Relaxed structures from a DFT study of CH2CH(O)CCH adsorbed on Rh(100)

They can include metastable forms and reference structures, such as a clean host or a free molecule. Learned potentials proposed many of the starting structures, and made any amorphous part.

A slab (C4H4ORh80), relaxed in rev-vdW-DF2 with the first 48 atoms held:
89
Lattice="10.7803 0 0 0 10.7803 0 0 0 25" pbc="T T F"
Rh 0 0 6
Rh 2.695 0 6
Rh 5.39 0 6
Rh 8.085 0 6
Rh 0 2.695 6
Rh 2.695 2.695 6
Rh 5.39 2.695 6
Rh 8.085 2.695 6
Rh 0 5.39 6
Rh 2.695 5.39 6
Rh 5.39 5.39 6
Rh 8.085 5.39 6
Rh 0 8.085 6
Rh 2.695 8.085 6
Rh 5.39 8.085 6
Rh 8.085 8.085 6
Rh 1.347 1.347 7.906
Rh 4.043 1.347 7.906
Rh 6.738 1.347 7.906
Rh 9.433 1.347 7.906
Rh 1.347 4.043 7.906
Rh 4.043 4.043 7.906
Rh 6.738 4.043 7.906
Rh 9.433 4.043 7.906
Rh 1.347 6.738 7.906
Rh 4.043 6.738 7.906
Rh 6.738 6.738 7.906
Rh 9.433 6.738 7.906
Rh 1.347 9.433 7.906
Rh 4.043 9.433 7.906
Rh 6.738 9.433 7.906
Rh 9.433 9.433 7.906
Rh 0 0 9.811
Rh 2.695 0 9.811
Rh 5.39 0 9.811
Rh 8.085 0 9.811
Rh 0 2.695 9.811
Rh 2.695 2.695 9.811
Rh 5.39 2.695 9.811
Rh 8.085 2.695 9.811
Rh 0 5.39 9.811
Rh 2.695 5.39 9.811
Rh 5.39 5.39 9.811
Rh 8.085 5.39 9.811
Rh 0 8.085 9.811
Rh 2.695 8.085 9.811
Rh 5.39 8.085 9.811
Rh 8.085 8.085 9.811
Rh 1.37 1.341 11.704
Rh 4.051 1.349 11.734
Rh 9.411 1.341 11.716
Rh 6.734 1.354 11.74
Rh 9.423 4.044 11.725
Rh 1.348 4.056 11.726
Rh 1.346 6.732 11.738
Rh 4.042 6.736 11.733
Rh 6.75 6.724 11.745
Rh 9.428 6.75 11.726
Rh 1.359 9.428 11.726
Rh 4.037 9.432 11.736
Rh 6.733 9.434 11.723
Rh 9.431 9.438 11.724
Rh 4.041 4.041 11.754
Rh 6.752 4.042 11.763
Rh 0.024 2.614 13.526
Rh 0.003 8.122 13.533
Rh 8.075 8.109 13.544
Rh 0.003 10.777 13.529
Rh 2.699 0.013 13.555
Rh 5.389 0 13.554
Rh 8.082 0.01 13.554
Rh 5.402 2.681 13.571
Rh 5.386 5.398 13.56
Rh 8.02 5.4 13.645
Rh 2.703 8.076 13.56
Rh 5.388 8.084 13.554
Rh 2.688 2.717 13.656
Rh 8.141 2.699 13.659
Rh 2.688 5.355 13.658
Rh 0.027 5.493 13.655
C 0.416 3.943 14.947
C 1.827 4.018 15.07
O 9.421 5.405 15.2
C 8.886 3.059 15.618
C 9.927 4.162 15.777
H 9.255 2.107 16.031
H 7.962 3.351 16.147
H 2.323 4.069 16.055
H 10.14 4.367 16.848

A slab (C4H4ORh80), relaxed in rev-vdW-DF2 with the first 48 atoms held:
89
Lattice="10.7803 0 0 0 10.7803 0 0 0 25" pbc="T T F"
Rh 0 0 6
Rh 2.695 0 6
Rh 5.39 0 6
Rh 8.085 0 6
Rh 0 2.695 6
Rh 2.695 2.695 6
Rh 5.39 2.695 6
Rh 8.085 2.695 6
Rh 0 5.39 6
Rh 2.695 5.39 6
Rh 5.39 5.39 6
Rh 8.085 5.39 6
Rh 0 8.085 6
Rh 2.695 8.085 6
Rh 5.39 8.085 6
Rh 8.085 8.085 6
Rh 1.347 1.347 7.906
Rh 4.043 1.347 7.906
Rh 6.738 1.347 7.906
Rh 9.433 1.347 7.906
Rh 1.347 4.043 7.906
Rh 4.043 4.043 7.906
Rh 6.738 4.043 7.906
Rh 9.433 4.043 7.906
Rh 1.347 6.738 7.906
Rh 4.043 6.738 7.906
Rh 6.738 6.738 7.906
Rh 9.433 6.738 7.906
Rh 1.347 9.433 7.906
Rh 4.043 9.433 7.906
Rh 6.738 9.433 7.906
Rh 9.433 9.433 7.906
Rh 0 0 9.811
Rh 2.695 0 9.811
Rh 5.39 0 9.811
Rh 8.085 0 9.811
Rh 0 2.695 9.811
Rh 2.695 2.695 9.811
Rh 5.39 2.695 9.811
Rh 8.085 2.695 9.811
Rh 0 5.39 9.811
Rh 2.695 5.39 9.811
Rh 5.39 5.39 9.811
Rh 8.085 5.39 9.811
Rh 0 8.085 9.811
Rh 2.695 8.085 9.811
Rh 5.39 8.085 9.811
Rh 8.085 8.085 9.811
Rh 4.037 1.347 11.736
Rh 6.741 1.34 11.729
Rh 9.444 1.349 11.735
Rh 1.354 1.36 11.742
Rh 4.051 4.049 11.72
Rh 6.737 4.042 11.718
Rh 9.423 4.049 11.711
Rh 1.343 4.052 11.734
Rh 1.349 6.725 11.744
Rh 4.023 6.718 11.748
Rh 6.732 6.746 11.714
Rh 9.439 6.733 11.727
Rh 1.345 9.435 11.742
Rh 4.043 9.426 11.726
Rh 6.737 9.44 11.733
Rh 9.432 9.432 11.727
Rh 5.42 2.692 13.531
Rh 8.079 2.698 13.534
Rh 5.405 5.395 13.543
Rh 8.061 5.398 13.535
Rh 8.084 8.086 13.55
Rh 0.012 0 13.645
Rh 2.79 2.644 13.645
Rh 2.707 5.434 13.647
Rh 10.728 5.435 13.616
Rh 2.699 8.077 13.557
Rh 5.388 8.085 13.552
Rh 10.766 8.084 13.55
Rh 2.677 10.75 13.643
Rh 5.384 10.77 13.555
Rh 8.096 10.774 13.553
Rh 10.72 2.723 13.673
C 1.378 2.062 14.983
C 1.34 0.659 15.097
O 2.609 4.005 15.22
C 0.146 4.016 15.418
H 0.245 5.146 15.556
C 1.458 3.337 15.804
H 10.075 3.709 16.043
H 1.33 0.136 16.067
H 1.637 3.249 16.894

A slab (C4H4ORh80), relaxed in rev-vdW-DF2 with the first 48 atoms held:
89
Lattice="10.7803 0 0 0 10.7803 0 0 0 25" pbc="T T F"
Rh 0 0 6
Rh 2.695 0 6
Rh 5.39 0 6
Rh 8.085 0 6
Rh 0 2.695 6
Rh 2.695 2.695 6
Rh 5.39 2.695 6
Rh 8.085 2.695 6
Rh 0 5.39 6
Rh 2.695 5.39 6
Rh 5.39 5.39 6
Rh 8.085 5.39 6
Rh 0 8.085 6
Rh 2.695 8.085 6
Rh 5.39 8.085 6
Rh 8.085 8.085 6
Rh 1.347 1.347 7.906
Rh 4.043 1.347 7.906
Rh 6.738 1.347 7.906
Rh 9.433 1.347 7.906
Rh 1.347 4.043 7.906
Rh 4.043 4.043 7.906
Rh 6.738 4.043 7.906
Rh 9.433 4.043 7.906
Rh 1.347 6.738 7.906
Rh 4.043 6.738 7.906
Rh 6.738 6.738 7.906
Rh 9.433 6.738 7.906
Rh 1.347 9.433 7.906
Rh 4.043 9.433 7.906
Rh 6.738 9.433 7.906
Rh 9.433 9.433 7.906
Rh 0 0 9.811
Rh 2.695 0 9.811
Rh 5.39 0 9.811
Rh 8.085 0 9.811
Rh 0 2.695 9.811
Rh 2.695 2.695 9.811
Rh 5.39 2.695 9.811
Rh 8.085 2.695 9.811
Rh 0 5.39 9.811
Rh 2.695 5.39 9.811
Rh 5.39 5.39 9.811
Rh 8.085 5.39 9.811
Rh 0 8.085 9.811
Rh 2.695 8.085 9.811
Rh 5.39 8.085 9.811
Rh 8.085 8.085 9.811
Rh 4.04 1.344 11.743
Rh 6.736 1.366 11.748
Rh 9.431 1.355 11.73
Rh 1.334 4.036 11.732
Rh 4.047 4.04 11.726
Rh 6.746 4.038 11.732
Rh 9.432 4.049 11.735
Rh 1.35 6.744 11.721
Rh 4.04 6.744 11.722
Rh 6.73 6.731 11.719
Rh 9.436 6.74 11.723
Rh 1.35 9.446 11.745
Rh 4.04 9.44 11.737
Rh 6.719 9.429 11.706
Rh 9.442 9.437 11.73
Rh 1.329 1.347 11.763
Rh 2.696 2.707 13.548
Rh 0.011 5.419 13.541
Rh 2.698 5.397 13.548
Rh 8.077 5.408 13.538
Rh 5.384 8.082 13.548
Rh 8.083 8.052 13.529
Rh 0.073 2.717 13.628
Rh 5.353 2.729 13.562
Rh 5.383 5.402 13.55
Rh 0.005 8.094 13.554
Rh 2.697 8.088 13.553
Rh 8.089 10.639 13.576
Rh 2.707 10.774 13.571
Rh 5.403 0.028 13.665
Rh 10.735 0.022 13.655
Rh 8.015 2.754 13.705
C 7.802 1.269 15.049
C 6.703 0.425 15.171
O 9.498 2.8 15.186
C 10.148 0.473 15.644
C 9.08 1.547 15.818
H 0.307 0.801 16.119
H 9.822 10.303 16.098
H 6.487 10.645 16.095
H 8.907 1.773 16.891
